Calculated properties

r2SCAN+rVV10//rev-vdW-DF2 gives a (001)-oriented surface of orthorhombic TiSi (space group Pnma, No. 62) (outer planes as cut: Ti/Si/Si/Ti at depths of 0.0/0.1/1.1/1.2 Å, axes: 6.5 × 3.6 × 5.0 Å) (remark: not checked against measurements) a surface energy per unit area of 2.23 J/m².
DD-RSH-CAM gives a Re dopant on a C site in 4H-SiC (space group P6$_{3}$mc, No. 186) (substitutional site 2a, coordination number 4 with Si ligands, mean bond length at the site 1.89 Å) a FWHM at 300 K of the luminescence from hole capture by a centre of charge 0 of 0.42 eV.
r²SCAN gives P21/c-phase HfO$_{2}$ with 6.25% of the cation sites taken by V and 3.12% of the anion sites taken by N (fully relaxed, single Hf$_{30}$V$_{2}$O$_{62}$N$_{2}$ SQS) an average clamped static dielectric constant of 18.7, a smallest eigenvalue of the static ε$_{r}$ tensor at zero strain change of 16.0, an intermediate principal static dielectric constant at constant strain of 19.9 and an ε$_{max}$^S (static, largest principal value) of 20.2.
r2SCAN+rVV10 predicts that the reaction [CH3O3S]* + Hf(NMe2)4 → NMe2* + [CH3O3S]Hf(NMe2)3* (Hf(NMe2)4 = tetrakis(dimethylamido)hafnium) at a full inhibitor layer of methanesulfonic acid (bound by MeSO3H + OH* → CH3SO3* + H2O; 4.2 per nm²) on non-crystalline HfO$_{2}$ with 6.7 surface OH groups per square nanometer (1.19 nm² surface unit cell) (remark: not checked against measurements; from a constrained structure, not a true saddle; one patch of a glass that a learned potential made; the constraint may raise the top) has an energy of the transition state with respect to the separated reactants of 0.98 eV and an activation barrier relative to the adsorbed state of 1.91 eV.